Calculated properties

optB88-vdW run on GaTlF₆ (No. 148), (0001) in-plane biaxial strain of +1.5% finished: directional harmonic mean hole mass ⟨1/m_h*⟩⁻¹ = 3.266 m_e
PBEsol run on ZrHfGe₂O₈ (No. 111) (remark: doubtful) finished: directional harmonic mean hole mass ⟨1/m_h*⟩⁻¹ = 1.547 m_e
r²SCAN-L run on Ti₂ZrCaO₇ (No. 5) finished: directional harmonic mean hole mass ⟨1/m_h*⟩⁻¹ = 2.290 m_e
PBEsol run on Be₂CaNa₂F₈ (No. 166) (remark: doubtful) finished: directional harmonic mean hole mass ⟨1/m_h*⟩⁻¹ = 3.768 m_e
WC run on thortveitite-type lutetium disilicate finished: directional harmonic mean hole mass ⟨1/m_h*⟩⁻¹ = 2.671 m_e
PBEsol run on CaLu2ZrO6 (R3) (remark: doubtful) finished: directional harmonic mean hole mass ⟨1/m_h*⟩⁻¹ = 3.487 m_e
r²SCAN+D3(BJ) run on RuO₄ (ruthenium tetraoxide) (No. 15), (001) in-plane biaxial strain of -1% (remark: doubtful) finished: directional harmonic mean hole mass ⟨1/m_h*⟩⁻¹ = 4.417 m_e
r²SCAN+D3(BJ) run on Ga₃AlS₄Br₄ (No. 8), in the unit cell of AlGa₃S₄I₄ (remark: doubtful) finished: directional harmonic mean hole mass ⟨1/m_h*⟩⁻¹ = 1.634 m_e